DFT results

With DFT-HSE06, we obtain for the (100) surface of ScNiAlN in P4/nmm (9.9 Å film) a near-Fermi-level density of states (DOS, window half-width ≈ 0.2 eV) of 0.345 states/eV per atom.
With PET-OMAD-S (machine-learned potential), we obtain for the (110) surface of CaZnP in C2/m (7.4 Å film) a surface energy of 1.01 J m⁻².